First-principles data

ZrMnIr (space group Imma) | r2SCAN | shear modulus μ 96 GPa | Young modulus 245 GPa
Sr3Sc4O9 (space group R3) | r2SCAN | shear modulus μ 63 GPa | Young modulus 163 GPa
monoclinic Ba5In (space group C2/m, No. 12) | r2SCAN+rVV10 | volume 55 Å^3/atom
triclinic Li4Mn3Fe3Nb2O16 (space group P1, No. 1) | r2SCAN | largest site-resolved magnetic moment 3.85 μB | magnetization 0.04 T | lowest energy among non-FM spin configurations, referenced to FM -67 meV per magnetic atom
Fe12CoGe3 (space group Pm-3m) | r2SCAN | E_f 0.0 eV atom⁻¹
hexagonal LaNiZn4 (space group P-6m2, No. 187) | r2SCAN | E_f -0.3 eV atom⁻¹
orthorhombic Mn3Ir5 (space group Cmmm, No. 65) | r2SCAN | volume 14 Å^3/atom
SrPt2Zn4 (space group P42/mnm) | r2SCAN | density ρ 9.91 g/cc | energy above the lowest-energy combination of other phases -18 meV/atom | energy of cohesion 3.35 eV atom⁻¹ | total density of states (TDOS) at EF 0.26 per eV per atom
ScHf5N5 (space group C2/m), dilute Sr solute | r2SCAN | enthalpy of solution of Sr 2.39 eV | heat of solution of strontium at its solubility limit 2.39 eV | lattice volume change per dissolved strontium atom 9.4 Å3
tetragonal CdIn2GeN4 (space group I-42m, No. 121), Se(N) defect | a hydrogen-like model (on r2SCAN's band mass) (remark: a hydrogen-like estimate) | donor level below the CBM (HSE06) 0.01 eV | ionisation energy of the defect's deepest level with respect to the nearer band edge (HSE06) 0.01 eV
hexagonal ThRu3B2 (space group P6/mmm, No. 191) | r2SCAN | B0 243 GPa
monoclinic HfB2O5 (space group P2_1/c, No. 14), Va(Hf)^0 defect, at the Hf-rich extreme | r2SCAN | defect formation energy 16.7 eV